First-principles data

Q: What does r²SCAN+SOC give for TaIr2(101) surface (I4_1/amd) (7.7 Å film)?
A: The work function φ is 4.56 eV.

Q: What does DFT-PBEsol give for Zr-site Ti (TiZr) in Hf2Zr2Al3 (P6/mmm) (1 in 12)?
A: The average DOS within approximately ±0.4 eV of the Fermi level is 0.593 states/eV per atom.

Q: What does MACE-MPA-0 (machine-learned potential) give for a neutral Mo vacancy (site 4 of 5) in TaMo10 (C2/m) (33-atom cell, Ta-rich)?
A: The ΔE_f is 3.10 eV.

Q: What does r²SCAN+SOC give for La2RhSn4 (Amm2)?
A: The average DOS within approximately ±0.2 eV of the Fermi level is 0.502 states/eV per atom.

Q: What does r²SCAN+SOC give for La2Pt3PdSn2 (P3m1) (remark: doubtful: it includes the strain energy of another functional's geometry)?
A: The enthalpy of formation is -0.96 eV atom⁻¹.

Q: What does r²SCAN+D3(BJ)-ATM give for Ag4ZnIn2(100) surface (C2/m) (5.8 Å film)?
A: The calculated electronic band gap is 0.00 eV.

Task: estimate the HSE12 result for SrBe2N2 (I4/mcm).
Answer: calculated electronic band gap 3.44 eV

Task: estimate the MACE-MPA-0 (machine-learned potential) result for vanadium-site Re (Re_V) in A15 V3Au (Pm-3n) (1 in 24).
Answer: substitution energy 0.01 eV

Q: What does r²SCAN-L give for Au-site In (InAu) (5-fold site) in YAu2Al4Si (P4/nmm) (1 in 8)?
A: The average DOS within approximately ±0.4 eV of the Fermi level is 0.230 states/eV per atom.

Task: estimate the DFT-PBEsol result for the (11-20) surface of CuCrS2 (R3m) (6.9 Å film).
Answer: average nearest-neighbor distance ⟨d_NN⟩ 2.227 angstrom, distance between the top and bottom atomic planes of the slab 5.451 angstrom and shortest interatomic distance d_min 2.173 angstrom

Task: estimate the GAM result for C substituting for P in In2Ga2PAs3 (C2) (1 in 4).
Answer: calculated energy gap between occupied and unoccupied states 0.000 eV

Q: What does DFT-PBEsol give for Y4N2SSe2 (C2/m)?
A: The hole conductivity effective mass (directional harmonic mean) is 0.846 m_0 and the 50th-percentile optical transition energy is 5.124 eV.

Task: estimate the r²SCAN+SOC result for Pt-site As (AsPt) in fluorite-type PtIn2 (1 in 8).
Answer: substitution energy 0.91 eV

Task: estimate the SevenNet-l3i5 (machine-learned potential) result for Te substituting for Se in cubic Na3PSe4 (I-43m) (1 in 16).
Answer: substitution energy 0.49 eV

Task: estimate the DFT (r2SCAN) result for Co5Ni7B4 (P1).
Answer: total magnetic moment per atom 0.60 μB/atom

Q: What does DFT-PBEsol give for Ru5Ir4(100) surface (I4/mmm) (8.0 Å film)?
A: The average DOS within approximately ±0.2 eV of the Fermi level is 1.346 states/eV per atom.